Computed values

| formula | symmetry | system | functional | remark | result |
|---|---|---|---|---|---|
| reconstructed clean monoclinic HfO2(001) after O → 2 F replacement at a density of 5.7 per nm² | - | recoil ejection of F from the surface, topmost F, bonded to 1 surface Hf atom, initial velocity along the outward normal, 1.06 nm² supercell, T = 0 K | r²SCAN+rVV10 on r²SCAN geometries | not checked against measurements | frozen-atom removal energy (to take neutral F far away with every atom frozen) 7.35 eV |
| 4H-silicon carbide | - | Ti-on-Si substitution neighboring H in an interstitial position, at the k site of the Si sublattice, magnetization 1 μB (charge state 0) and 0 μB (charge state -1), metastable geometry in charge state 0 | DD-r²SCAN | one charge is never the lowest (negative U) | transition level above valence band (0/-1) 0.85 eV; transition level below conduction band (0/-1) 2.65 eV |
| TiN(111)/monoclinic HfO2(001)/TiN(111) capacitor | - | O atom (bonded to 2 Hf at 2.15 to 2.17 Å and 3 Ti at 2.15 to 2.42 Å; 3.1 Å from the defect's centre; 1.4 Å outside the electrode's outer plane) at interstitial N (1.4 Å outside the electrode's outer plane) in a stack | PBEsol ΔSCF on r²SCAN geometries | atoms' shifts narrowly missed their lab check; one small model of the interface; the oxide's binding energies are probably too high | core-level O 1s binding energy (from the Fermi level, calibrated to one measured line) 531.82 eV |
| titanium (Ti) | P63/mmc, hexagonal | vacancy-mediated Be diffusion, replacing titanium, with a titanium-site vacancy as its partner | DFT-r2SCAN | not checked against measurements | migration barrier (within the (001) plane) 1.07 eV; upper bound on the migration barrier (in all three dimensions) 1.28 eV; top of the highest hop in which the guest moves (above the lowest guest-vacancy pair) 1.07 eV; solute-vacancy binding energy (positive if they attract) 0.04 eV |
| free-standing (101) slab of tetragonal (P42/nmc) ZrO2 with 6 cation layers | - | indexed on a 3.6 × 3.6 × 5.2 Å cell, with 2 H2O taken up on each face, doped with 2 N for O and 1 O vacancy per 45 Å² cell, dopants in the middle layers | r²SCAN+rVV10 | not checked against measurements | mean change in the bond vectors far from the dopants 0.07 Å |
| [Ge(C6H5O3)(OH)4]⁻ in aqueous solution | - | octahedral, singlet, ligand bound by 1 carbonyl O and 1 phenolic O; ligand, in any protonation state: maltolate | B3LYP-D4/C-PCM with 12 explicit outer waters | - | mean bond length from Ge to the ligand's phenolic O 1.966 Å; mean bond length from Ge to the ligand's carbonyl O 2.059 Å; mean bond length from Ge to hydroxide 1.877 Å; number of hydrogen bonds donated to the outer waters 1; number of hydrogen bonds accepted from the outer waters 8 |
| bilayer of HfSSe (Se-Hf-S from the bottom) on HfSSe (S-Hf-Se from the bottom) sliding from AbC AbC to AbC BcA stacking | - | site letters run upward through the stack, cations lowercase and anions uppercase | optB86b-vdW | not checked against measurements | lattice constant (fixed at the lone layer's) 3.669 Å |
| substitutional Ge on the Ta site in amorphous TaB2 | - | averaged over sites | RPBE on r²SCAN geometries | not checked against measurements; a learned potential made the glass; some hops end in hardly any well; sites were chosen for an easy hop of the host's atom | barrier to hop into a neighbouring Ta vacancy 0.48 eV |
| fivefold site on the (01-12) surface of GaF3 | - | ligand transfer F* + GeCl4 → Cl* + GeFCl3, which hands Cl to a top Ga atom (originally bonded to 5 F), 2.01 nm² surface cell | HSE06-D3(BJ)//r²SCAN+rVV10 | r2SCAN+rVV10 missed its lab check on barriers; a more strongly bound state lies off this path; the ligand ends on another atom | overall barrier (largest rise from any state to a later one, desorption included) 0.55 eV |
| a-In–Ga–Zn–O with cation ratio In:Ga:Zn = 1:2:1 | - | Ga atom (bonded to 4 O; 3.08 Å from the defect) at an O vacancy holding one H (charge -1; as H on metal; the missing O was bonded to 1 In and 2 Ga; nearest metals Ga at 1.9 Å, Ga at 1.9 Å, Zn at 3.0 Å, Ga at 3.1 Å and Ga at 3.2 Å) | DFT-r2SCAN | such values missed their lab check; a learned potential made the glass; it may ionize in a larger cell; metals trap two of the electrons, and in HSE06 such forms are almost never as stable as charge +1; includes a lasting rearrangement of the glass | quadrupole coupling C_Q of ⁷¹Ga 16.8 MHz; field-gradient asymmetry η 0.82 |
| Ge(100)(2×1)-H, one H atop each dimer atom | - | etch step Br(g) → Br (on its neighbour Ge), with none of the surface's bonds parted (the first reaction of Br• near the Ge-Ge back bond of (*Ge)GeBr3; once the site has reacted with 2 HBr), 1.28 nm² surface cell | r²SCAN+rVV10 | not checked against measurements; its electronic state is in doubt; without the halogen atom's spin-orbit coupling | reaction energy (from the separated reactants to the product) -0.89 eV |
| α-aluminum oxide | - | C-on-Al substitution neighboring a Zn-on-Al substitution, charge -1, spin 1/2, about C1 symmetry, nucleus: O with 1 C at 1.36 Å, 1 Zn at 2.02 Å and 2 Al at 2.06 to 2.15 Å, 1.36 Å from the atom with the most spin | DFT-HSE06 | - | isotropic ¹⁷O hyperfine coupling a -16.4 MHz; axial ¹⁷O hyperfine coupling b (A∥ = a + 2b) -14.4 MHz; quadrupole coupling eQVzz/h of ¹⁷O -9.12 MHz; field-gradient asymmetry η 0.19; net spin on the atom (in its Voronoi cell) 0.072 electrons; net s spin on the atom (in its PAW sphere) 0.002 electrons |